Task: estimate the r²SCAN+rVV10//rev-vdW-DF2 result for an adlayer of NO on Si-terminated tetragonal WSi2(112) (1.24 nm² cell) (remark: not checked against measurements; the surface itself rearranges; lies above a mixture of thinner and denser layers in rev-vdW-DF2).
Answer: integral adsorption energy per adsorbate at 8.0 nm⁻² (negative if bound) -2.45 eV

Q: What does PBEsol ΔSCF on r²SCAN+rVV10 geometries give for a Hf atom (bonded to 4 I, and to O of the surface) of intact adsorbed HfI4 on α-quartz SiO2(0001) with 9.7 geminal silanols per nm² (coverage 0.70 per nm²) (remark: not checked against measurements; less sure for a transition metal in a compound)?
A: The Hf 4f7/2 CLS relative to Hf coordinated to 4 I in an isolated HfI$_4$ molecule is -0.72 eV.